OFR2 gives BeZn$_2$Hg$_2$Te$_5$ [P1, no. 1] (remark: doubtful: it includes the strain energy of another functional's geometry) an excess enthalpy over a mechanical mixture of I$\bar{4}$ BeZn$_4$Te$_5$ and I$\bar{4}$ BeHg$_4$Te$_5$ of 3.604 meV atom⁻¹.